[DFT (r2SCAN)] Ag₂Cu₃Al₈ in Cmmm, (110) slab, d_slab = 20.5 Å: γ_surf = 1.13 J/m2
[r²SCAN+SOC] BaRh2In in R-3m, (11-20) surface, 6.9 Å film (remark: doubtful: it includes the strain energy of another functional's geometry): γ_surf = 1.00 J/m2
[r²SCAN+D3(BJ)+SOC] ZrTaW₂C₄ in P2₁/m, (010) slab, d_slab = 4.7 Å (remark: doubtful: it includes the strain energy of another functional's geometry): γ_surf = 3.52 J/m2
[DFT (r2SCAN)] Mg₂MnNi₃ in P6₃/mmc, (10-10) slab, d_slab = 12.7 Å: γ_surf = 1.65 J/m2
[DFT (PBEsol)] ordered FeGa₀.₂Al₀.₈ in P4/mmm, (110) slab, d_slab = 4.0 Å: γ_surf = 1.94 J/m2
[r²SCAN+SOC] Sr₂IrGe in Amm2, (110) slab, d_slab = 9.5 Å (remark: doubtful: it includes the strain energy of another functional's geometry): γ_surf = 0.80 J/m2
[DFT (PBEsol)] KLiS in P6₃/mmc, (11-20) slab, d_slab = 8.3 Å: γ_surf = 0.51 J/m2
[hybrid DFT (HSE06)] YScFe₂CGe₂ in Cm, (010) slab, d_slab = 5.8 Å (remark: doubtful: it includes the strain energy of another functional's geometry): γ_surf = 1.48 J/m2
[DFT (r2SCAN)] La₆PtZn₅ in Cmmm, (010) slab, d_slab = 7.8 Å: γ_surf = 0.90 J/m2
[hybrid DFT (HSE06)] Ti4FeZn in P4/mmm, (110) surface, 10.4 Å film (remark: doubtful: it includes the strain energy of another functional's geometry): γ_surf = 2.34 J/m2
[DFT (LDA)] SrBe2PAs in I4mm, (100) surface, 5.6 Å film (remark: doubtful: it includes the strain energy of another functional's geometry): γ_surf = 1.30 J/m2
[PET-MAD-S 1.6 (machine-learned potential)] TiNbMo₂ in Fm-3m, (110) slab, d_slab = 6.7 Å: γ_surf = 2.55 J/m2
[DFT (PBEsol)] Li₂InSbSe₄ in I-4m2, (100) slab, d_slab = 11.1 Å: γ_surf = 0.21 J/m2
[DFT (LDA)] CdS in P42/mnm, (110) surface, 12.5 Å film (remark: doubtful: it includes the strain energy of another functional's geometry): γ_surf = 1.19 J/m2
[r²SCAN+SOC] Ba₂SnTe₃ in C2/c, (001) slab, d_slab = 18.1 Å (remark: doubtful: it includes the strain energy of another functional's geometry): γ_surf = 0.30 J/m2
[EAM (force field)] Fe₃Co₃Pt₂Ni₂ in P4mm, (110) slab, d_slab = 7.9 Å: γ_surf = 2.07 J/m2